First-principles data

SiO2 (amorphous, free surface OH: 1.4 nm⁻²), etch step (*O)2SiF2 + HF(g) + HF(g) → (*O)SiF3 + *OH + HF(g) (HF breaking the Si-O back bond, with a second HF as the proton's relay; once the site has reacted with 1 HF), at the Si that starts bonded to F at 1.58, F at 1.58, O at 1.59 and O at 1.61 Å, whose 1.59 Å bond breaks, 1.45 nm² cell by transition-state theory on rev-vdW-DF2//r2SCAN+rVV10 (remark: r2SCAN+rVV10 missed its lab check on barriers; one patch of a glass that a learned potential made; one site of one small amorphous model; other bonds change too; the surface is metastable, as it has a lower form) → log10 of the elementary-step rate constant in s⁻¹ from the adsorbed state at T = 25 °C -6.4, log10 of the elementary-step rate constant in s⁻¹ from the adsorbed state at T = 250 °C 1.0, log10 of the elementary-step rate constant in s⁻¹ from the adsorbed state at T = 600 °C 4.9
β-Si3N4(0001) terminated with 6.0 NH2 and 6.0 NH groups per nm², reaction N-H* + Sn(iPr)(NMe2)3 → N-Sn(iPr)(NMe2)2* + HNMe2 (first ligand exchange), 1.50 nm² cell by transition-state theory on HSE06-D3(BJ)//r2SCAN+rVV10 (remark: r2SCAN+rVV10 missed its lab check on barriers) → log10 surface reaction rate constant (s⁻¹, from the adsorbed state, 100 °C) -1.7, log10 surface reaction rate constant (s⁻¹, from the adsorbed state, 200 °C) 1.3, log10 surface reaction rate constant (s⁻¹, from the adsorbed state, 300 °C) 3.3, log10 surface reaction rate constant (s⁻¹, from the adsorbed state, 400 °C) 4.6
H-covered Si(001)-2×1, strained by +1.5% in its plane, reaction Si3H8(g) + H* → SiH3* + Si2H6(g) (exchange with a surface group; the molecule's Si atom gives one of its own H atoms to the leaving group, and takes the surface's) at a surface Si atom, 2.44 nm² cell by transition-state theory on HSE06-D3(BJ)//r2SCAN+rVV10 (remark: not checked against measurements) → log10 k_ads→TS (k in s⁻¹) at 800 °C 4.0, log10 k_ads→TS (k in s⁻¹) at 1000 °C 5.5
H-saturated Ge(100)-(2×1) dimer surface, one H per dimer atom, reaction Ge-H* + Hf(NEtMe)4 → Ge-NEtMe* + HfH(NEtMe)3 (ligand's swap with surface hydrogen), 1.28 nm² cell by transition-state theory on r2SCAN+rVV10 (remark: not checked against measurements; crowded by its periodic images; the products lie above the transition state) → log10 k_ads→TS (k in s⁻¹) at 100 °C -0.4, log10 k_ads→TS (k in s⁻¹) at 200 °C 2.4, log10 k_ads→TS (k in s⁻¹) at 300 °C 4.2, log10 k_ads→TS (k in s⁻¹) at 400 °C 5.4